Formula	Symmetry	Functional	Average volume per atom [Å³ per atom]
RbYbBr3	Pm-3m	MACE-MPA-0 (machine-learned potential)	37.4